Calculations on zinc-blende HgSe [F-43m] with B3PW91 yield a calculated bandgap energy of 0.00 eV. Experiment gives it a band gap of 0.0 eV (zero-gap material).

Calculations on WMoS2Se2 [Pm] (-1.5% biaxial strain in the (001) plane) with PET-OMat-S+D3(BJ) (machine-learned potential) yield a strain energy of 6.235 meV per atom and a mean biaxial stress (tension positive) of -3.637 GPa.